Computed values

HSE06 + spin-orbit coupling run on Ca2MgBiSb (space group Cmc21, No. 36) finished: Seebeck coefficient S of the undoped material at 600 K = 2 uV/K
r2SCAN + spin-orbit coupling run on ScRhSi2 (space group Pnma) (remark: The undoped crystal's own electrons and holes change the coefficient by 10 μV/K or more up to 10²¹ per cm³ at 300 K, up to 10²¹ at 600 K and up to 10²¹ at 900 K, and the second set's often at heavier doping and lower temperature too. Those values hang on the overlap, and on giving electrons and holes the same relaxation time. HSE06 gives these bands no gap) finished: thermopower S (undoped, a direction, 300 K) = -3 uV/K, thermopower S (undoped, a direction, 600 K) = -2 uV/K, thermopower S (undoped, a direction, 900 K) = 2 uV/K
r2SCAN + spin-orbit coupling run on ZrSiTe (space group P4/nmm, No. 129) (remark: The undoped crystal's own electrons and holes change the coefficient by 10 μV/K or more up to 10²¹ per cm³ at 300 K, up to 10²¹ at 600 K and up to 10²¹ at 900 K, and the second set's often at heavier doping and lower temperature too. Those values, of which some even have their sign reversed, hang on the overlap, and on giving electrons and holes the same relaxation time. r2SCAN can close a real gap. HSE06 gives these bands no gap) finished: thermopower S (undoped, a direction, 300 K) = -3 uV/K, thermopower S (undoped, a direction, 900 K) = -6 uV/K
HSE06 hybrid DFT run on TlTbTe2 (space group R-3m, No. 166) finished: thermopower S (undoped, a direction, 900 K) = -16 uV/K
HSE06 + spin-orbit coupling run on AuTe2Cl (space group Cmcm, No. 63) finished: Seebeck coefficient S of the undoped material at 300 K = 6 uV/K
r2SCAN + spin-orbit coupling run on ordered GeSe0.25S0.75 (space group P-1, No. 2) (remark: The undoped crystal's own electrons and holes change the coefficient by 10 μV/K or more up to 10¹⁸ per cm³ at 900 K, and the second set's often at heavier doping and lower temperature too. Those values hang on the gap, and on giving electrons and holes the same relaxation time. r2SCAN usually makes a gap too narrow. HSE06 gives these bands a gap of 1.60 eV) finished: intrinsic Seebeck coefficient along the least conductive principal axis at 600 K = -347 uV/K
r2SCAN + spin-orbit coupling run on BiSb3Te6 (space group R-3m, No. 166) (remark: The undoped crystal's own electrons and holes change the coefficient by 10 μV/K or more up to 10¹⁸ per cm³ at 300 K, up to 10¹⁹ at 600 K and up to 10²⁰ at 900 K, and the second set's often at heavier doping and lower temperature too. Those values hang on the gap, and on giving electrons and holes the same relaxation time. r2SCAN usually makes a gap too narrow. HSE06 gives these bands a gap of 0.14 eV) finished: thermopower S (undoped, a direction, 900 K) = 21 uV/K
r2SCAN + spin-orbit coupling run on Sr4ZrN4 (space group P-1) (remark: The undoped crystal's own electrons and holes change the coefficient by 10 μV/K or more up to 10¹⁸ per cm³ at 900 K, and the second set's often at heavier doping and lower temperature too. Those values hang on the gap, and on giving electrons and holes the same relaxation time. r2SCAN usually makes a gap too narrow. HSE06 gives these bands a gap of 1.76 eV) finished: Seebeck coefficient S of the undoped material at 600 K = -854 uV/K
HSE06 + spin-orbit coupling run on Ba2AlTe4 (space group P21/m, No. 11) finished: intrinsic Seebeck coefficient along the direction of highest electrical conductivity at 600 K = 0 uV/K
HSE06 + spin-orbit coupling run on Bi2Se2S (space group R-3m) finished: Seebeck coefficient S of the undoped material at 900 K = -49 uV/K
r2SCAN + spin-orbit coupling run on CuGeON (space group Pmc21, No. 26) (remark: The undoped crystal's own electrons and holes change the coefficient by 10 μV/K or more up to 10¹⁸ per cm³ at 900 K, and the second set's often at heavier doping and lower temperature too. Those values hang on the gap, and on giving electrons and holes the same relaxation time. r2SCAN usually makes a gap too narrow. HSE06 gives these bands a gap of 2.30 eV) finished: intrinsic Seebeck coefficient along the c axis at 600 K = -64 uV/K
r2SCAN + spin-orbit coupling run on SrAl2Sb2 (space group R-3m, No. 166) (remark: The undoped crystal's own electrons and holes change the coefficient by 10 μV/K or more up to 10¹⁸ per cm³ at 300 K, up to 10¹⁹ at 600 K and up to 10¹⁹ at 900 K, and the second set's often at heavier doping and lower temperature too. Those values, of which some even have their sign reversed, hang on the gap, and on giving electrons and holes the same relaxation time. r2SCAN usually makes a gap too narrow. HSE06 gives these bands a gap of 0.29 eV) finished: Seebeck coefficient S of the undoped material at 300 K = -11 uV/K